Computed values

With r²SCAN+rVV10, we obtain for TaSi5Ge6 [P-4m2] (at 4 GPa) a density of states N(E) averaged over approximately EF ± 0.4 eV of 0.283 states/eV per atom.

Calculations on WHf3O8 [P2/m] (on the lattice of WRu3O8) with LDA yield a density of states N(E) averaged over approximately EF ± 0.4 eV of 0.377 states/eV per atom.

Calculations on orthorhombic iron(III) phosphide (FeP) [#62] (fixed FeAs cell) with PBE (remark: doubtful: the average over energy may be far from the value at the Fermi level itself, and can even change the other way) yield a density of states N(E) averaged over approximately EF ± 0.4 eV of 0.567 states/eV per atom.

Calculations on TaW2MoSe8 [P3m1] (-3.6% biaxial strain in the (0001) plane) with PBEsol yield a density of states N(E) averaged over approximately EF ± 0.4 eV of 0.250 states/eV per atom.